{"compound": "Pt3Mg(111) slab", "space_group": "Pm-3m", "system": "11.3 Å film", "method": "PET-MAD-S 1.6 (machine-learned potential)", "surface energy γ [J m⁻²]": 1.6}
{"compound": "Sc6Se5S", "space_group": "C2/m", "method": "DFT (PBEsol)", "calculated energy gap [eV]": 0.0}